Calculated properties

Pt5ZnAs (space group P4/mmm, #123)
functional: DFT-r2SCAN
plasma frequency along the a axis: 4.3 eV
ħω_p,c: 4.5 eV

Sc2SbSe (space group Pmmn)
functional: DFT-r2SCAN
plasma frequency along the a axis: 2.8 eV
plasma energy ħω_p in the b direction: 3.9 eV
ħω_p,c: 3.0 eV

ZrRhIn5 (space group P4/mmm, #123)
functional: DFT-r2SCAN
intraband plasma frequency Ω_p: 4.9 eV
rms Fermi velocity √⟨v_F²⟩: 0.77 ×10⁶ m/s
Fermi-level density of states g(E_F) summed over spin: 0.34 per eV per atom
λ_ep: 0.44
transport electron-phonon coupling constant: 0.43
phonon energy at which the cumulative transport electron-phonon coupling reaches half its total: 11 meV

SrCaGa2Si2 (space group P63/mmc, #194)
functional: DFT-r2SCAN
intraband plasma frequency Ω_p: 3.1 eV
rms Fermi velocity √⟨v_F²⟩: 0.45 ×10⁶ m/s
Allen–Dynes logarithmically averaged phonon energy: 10 meV
λ-weighted rms phonon frequency √⟨ω²⟩: 15 meV
Eliashberg function moment 2∫ω α²F(ω) dω: 240 meV²
median phonon energy weighted by α²F(ω)/ω: 8.4 meV

Y3PdPt2In3 (space group P-62m, #189)
functional: DFT-r2SCAN
plasma frequency along the a axis: 3.1 eV
ħω_p,c: 5.4 eV

Nb3Ge2 (space group P4/mbm)
functional: DFT-r2SCAN
intraband plasma frequency Ω_p: 3.7 eV
rms Fermi velocity √⟨v_F²⟩: 0.37 ×10⁶ m/s
Allen–Dynes logarithmically averaged phonon energy: 16 meV
λ-weighted rms phonon frequency √⟨ω²⟩: 18 meV
Eliashberg function moment 2∫ω α²F(ω) dω: 300 meV²
median phonon energy weighted by α²F(ω)/ω: 15 meV

PrRuGe (space group P4/nmm, #129)
functional: DFT-r2SCAN
intraband plasma frequency Ω_p: 3.3 eV
rms Fermi velocity √⟨v_F²⟩: 0.35 ×10⁶ m/s
Allen–Dynes logarithmically averaged phonon energy: 12 meV
λ-weighted rms phonon frequency √⟨ω²⟩: 15 meV
Eliashberg function moment 2∫ω α²F(ω) dω: 120 meV²
median phonon energy weighted by α²F(ω)/ω: 12 meV

SrCuSn2 (space group Cmcm, #63)
functional: DFT-r2SCAN
plasma frequency along the a axis: 5.6 eV
plasma energy ħω_p in the b direction: 2.4 eV
ħω_p,c: 5.5 eV